Calculated properties

r²SCAN run on LaF3 (P63/mmc), (10-10) surface, ending in half a plane of F over LaF2 finished: specific surface energy = 0.6 J m-2